Fe$_{4}$O$_{5}$F$_{3}$ [Pc]; r2SCAN+U; maximum sphere-projected spin moment: 3.92 Bohr magnetons; energy of the most stable non-altermagnetic spin configuration with respect to the most stable altermagnetic one: -8.6 meV per magnetic atom
IrCoMn$_{2}$ [I-4m2]; r2SCAN; number of electrons in occupied 3d states per Mn atom: 5.6; occupied Mn 3d band center relative to the Fermi level: -2.97 eV; number of electrons in occupied 3d states per Co atom: 7.7; occupied Co 3d band center relative to the Fermi level: -2.56 eV; number of electrons in occupied 5d states per Ir atom: 8.1; occupied Ir 5d band center relative to the Fermi level: -3.31 eV
La$_{8}$P$_{3}$S$_{5}$ [R-3m]; r2SCAN+rVV10; average Bader volume per La atom: 22.5 Å^3; average Bader volume per P atom: 31.3 Å^3; average Bader volume per S atom: 29.0 Å^3
Pt$_{5}$Pd$_{3}$ [P4/mmm]; r2SCAN; orbital-resolved DOS at E$_{F}$ for Pd 4d (eV⁻¹ per Pd atom): 1.47; orbital-resolved DOS at E$_{F}$ for Pt 5d (eV⁻¹ per Pt atom): 1.56
CrCoLi$_{4}$O$_{6}$ [C2]; r2SCAN+U; m$_{h}$* (4° from a): 1.6 mₑ; hole effective mass along [010]: 3.0 mₑ; hole effective mass at 4 degrees from the direction perpendicular to the ab plane: 4.3 mₑ
AuRh$_{3}$Sc$_{4}$ [P4/mmm]; r2SCAN; density of states at the Fermi level with spin-orbit coupling: 0.35 per eV per atom
FeSrP [P4/nmm]; r2SCAN+rVV10; orbital-resolved DOS at E$_{F}$ for Sr 4d (eV⁻¹ per Sr atom): 0.46; orbital-resolved DOS at E$_{F}$ for Fe 3d (eV⁻¹ per Fe atom): 0.67; orbital-resolved DOS at E$_{F}$ for P 3p (eV⁻¹ per P atom): 0.098
Ga$_{2}$AuPtY [P4/nmm]; r2SCAN; calculated band gap including spin-orbit coupling: 0.00 eV